| Compound | Case | Theory | Remark | Result |
|---|---|---|---|---|
| single gas-phase pair of neutral Ga and Nb atoms | lowest electronic state found, relative to the separate atoms | scalar-relativistic ωB97M-V | not checked against measurements | E_int at R = 0.7 Å 595.4 eV; E_int at R = 0.8 Å 352.7 eV; E_int at R = 0.9 Å 220.0 eV; E_int at R = 1 Å 141.1 eV; E_int at R = 1.1 Å 91.39 eV; E_int at R = 1.2 Å 59.40 eV |
| single gas-phase pair of neutral Te and W atoms | lowest electronic state found, relative to the separate atoms | scalar-relativistic MP2 | not checked against measurements; lacks spin-orbit coupling, which matters here | E_int at R = 1.1 Å 193.1 eV; E_int at R = 1.2 Å 125.9 eV; E_int at R = 1.3 Å 82.81 eV; E_int at R = 1.4 Å 55.17 eV; E_int at R = 1.5 Å 35.73 eV; E_int at R = 1.6 Å 21.76 eV |
| single gas-phase pair of neutral Zn and Zr atoms | lowest electronic state found, relative to the separate atoms | scalar-relativistic LDA | not checked against measurements | E_int at R = 1.3 Å 34.49 eV; E_int at R = 1.4 Å 22.71 eV; E_int at R = 1.5 Å 14.99 eV; E_int at R = 1.6 Å 9.825 eV; E_int at R = 1.8 Å 3.868 eV; E_int at R = 2 Å 1.026 eV |
| an isolated pair of neutral P and Y atoms | lowest electronic state found, relative to the separate atoms | scalar-relativistic ωB97M-V | not checked against measurements | E_int at R = 0.5 Å 1155.8 eV; E_int at R = 0.6 Å 652.0 eV; E_int at R = 0.7 Å 402.6 eV; E_int at R = 0.8 Å 265.3 eV; E_int at R = 0.9 Å 176.9 eV; E_int at R = 1 Å 117.0 eV |
| single gas-phase pair of neutral Mo and In atoms | lowest electronic state found, relative to the separate atoms | scalar-relativistic ωB97M-V | not checked against measurements | E_int at R = 1.4 Å 45.90 eV; E_int at R = 1.5 Å 31.06 eV; E_int at R = 1.6 Å 20.68 eV; E_int at R = 1.8 Å 8.931 eV; E_int at R = 2 Å 3.699 eV; E_int at R = 2.2 Å 1.061 eV |
| single gas-phase pair of neutral B and Sb atoms | lowest electronic state found, relative to the separate atoms | scalar-relativistic CCSD(T) | not checked against measurements | E_int at R = 0.125 Å 11576.4 eV; E_int at R = 0.15 Å 8440.9 eV; E_int at R = 0.2 Å 4967.4 eV; E_int at R = 0.25 Å 3119.2 eV; E_int at R = 0.3 Å 2051.0 eV; E_int at R = 0.35 Å 1413.4 eV |
| single gas-phase pair of neutral F and Os atoms | lowest electronic state found, relative to the separate atoms | scalar-relativistic PBE0 | not checked against measurements; lacks spin-orbit coupling, which matters here | E_int at R = 1.4 Å 2.206 eV; E_int at R = 1.5 Å -1.277 eV; E_int at R = 1.6 Å -3.101 eV |
| single gas-phase pair of neutral Mg and Re atoms | lowest electronic state found, relative to the separate atoms | scalar-relativistic Hartree-Fock | not checked against measurements | E_int at R = 0.6 Å 717.2 eV; E_int at R = 0.7 Å 420.7 eV; E_int at R = 0.8 Å 264.4 eV |